| Compound | Space group | System | Theory | Remark | VBM depth below vacuum [eV] |
|---|---|---|---|---|---|
| Ag2MgSiTe4(100) slab | I-42m, no. 121 | thickness t = 12.6 Å | DFT (r2SCAN) | - | 5.64 |
| Si2Se | Cmcm | sheet, 1 layer | rVV10 | - | 4.84 |
| CoCl3 | - | neutral Co vacancy in a sheet, 32-atom cell | DFT (r2SCAN) | - | 7.27 |
| CeCsS2(11-20) slab | R-3m, no. 166 | thickness t = 4.2 Å | DFT-PBEsol | - | 2.38 |
| BrLiO2Po(010) slab | P21/m, no. 11 | thickness t = 4.1 Å | DFT-PBEsol | - | 6.68 |
| LuHOSe | P21/m | (010) surface, 7.8 Å film | DFT (r2SCAN) | - | 5.20 |
| O4PdSr2(010) slab | Pbam, no. 55 | thickness t = 4.9 Å | OFR2 | - | 3.33 |
| S4TeZr | - | 2D form | hybrid DFT (HSE06) | - | 6.45 |
| barium hexafluoronickelate(IV) | R-3m, no. 166 | (11-20) slab, thickness t = 11.0 Å | HISS+SOC | - | 11.44 |
| HfPtSe8Sn2 | Cm, no. 8 | 2D form, 1-layer slab | rev-vdW-DF2 | - | 5.91 |
| Al2GaP2Sb(100) slab | I-4m2, no. 119 | thickness t = 10.0 Å | WC | - | 4.87 |
| AuBiCaSe3(010) slab | P21/m, no. 11 | thickness t = 8.1 Å | hybrid DFT (HSE06) | - | 5.47 |
| calcium tungstate(100) slab | I41/amd, no. 141 | thickness t = 7.4 Å | r²SCAN+rVV10 | - | 7.89 |
| ClIZr | C2/m, no. 12 | 2D form, 1-layer slab | mBEEF | - | 4.56 |
| lutetium(III) telluride(11-20) slab | R-3, no. 148 | thickness t = 11.0 Å | DFT-PBEsol | - | 5.49 |
| strontium nickelate(10-10) slab | P63mc, no. 186 | thickness t = 4.6 Å | DFT-PBEsol | - | 3.84 |
| MgO3V(010) slab | Cmcm, no. 63 | thickness t = 15.2 Å | HSE12s | - | 7.62 |
| MgSnBi2 | I-42d | (110) surface, 7.1 Å film | PBEsol+D3(BJ) | - | 4.37 |
| CuHgSI | Pna21 | (010) surface, 8.3 Å film | HSEsol | - | 6.05 |
| GaHgITe | - | Cd_Ga defect in a sheet, site fraction 1/9 | hybrid DFT (HSE06) | doubtful | 5.75 |
| Cd3Hg2S3Se2 | C2 | (100) surface, 18.8 Å film | r²SCAN+rVV10 | - | 6.09 |
| ullmannite-type BiIrTe(001) slab | - | thickness t = 16.3 Å | DFT-PBEsol | - | 4.70 |
| arsenic trioxide | C2, no. 5 | 2D form, N = 4 layers | HSE12s | - | 6.70 |
| HgMgTe3Zn(010) slab | Cm, no. 8 | thickness t = 6.7 Å | DFT-PBEsol | - | 5.26 |